Calculated properties

r2SCAN predicts that BaZnSi in P6_3/mmc has a formation energy from the elements of -0.47 eV/atom.
r²SCAN+U predicts that Fe4OF7 in Cmc21 has a saturation magnetisation μ_0M_s of 0.081 T.